{"formula": "Sn2Pd4ScMg", "sg": "R-3m", "xc": "DFT (r2SCAN)", "N(E) within ~0.2 eV of E_F [states/eV per atom]": 0.411}
{"formula": "PdZr6Te2", "sg": "P-62m", "xc": "DFT (r2SCAN)", "N(E) within ~0.2 eV of E_F [states/eV per atom]": 0.508}
{"formula": "Sc6Ge2PTe3", "sg": "C2/m", "case": "(010) surface, 5.9 Å film", "xc": "DFT (r2SCAN)", "N(E) within ~0.2 eV of E_F [states/eV per atom]": 0.776}
{"formula": "Al3NiY(001) surface", "sg": "Pnma", "case": "5.3 Å thick", "xc": "hybrid DFT (HSE06)", "N(E) within ~0.2 eV of E_F [states/eV per atom]": 0.436}
{"formula": "TaV2W3", "sg": "P4/mmm", "case": "(101) surface, 11.8 Å film", "xc": "DFT-PBEsol", "N(E) within ~0.2 eV of E_F [states/eV per atom]": 0.865}
{"formula": "RhAuCu2", "sg": "P4/mmm", "case": "(110) surface, 7.8 Å film", "xc": "DFT-PBEsol", "N(E) within ~0.2 eV of E_F [states/eV per atom]": 1.203}
{"formula": "YScRuAg", "sg": "P4mm", "case": "(110) surface, 11.7 Å film", "xc": "TASK", "N(E) within ~0.2 eV of E_F [states/eV per atom]": 0.589}
{"formula": "MoCo3", "sg": "Pmmn", "case": "(100) surface, 8.0 Å film", "xc": "optPBE-vdW", "N(E) within ~0.2 eV of E_F [states/eV per atom]": 1.196, "electron spin polarization in an energy window around E_F [%]": -31.39, "largest on-site spin moment [μB]": 0.963}